Calculated properties

Formula & System & Theory & Shortest bond length Mo-Mo [Å] & Longest bond length Mo-Mo [Å] & Bond length Mo-N (to the adsorbate) [Å] \\
\hline
bare Mo(110) & surface Mo atom (bonded to 10 Mo, and to N of the adsorbate; 0.1 Å above the adsorbate-free surface's top heavy atom) beside intact adsorbed SiMe3(NEt2), coverage 0.89 per nm² & r2SCAN+rVV10 & 2.71 & 3.20 & 2.62 \\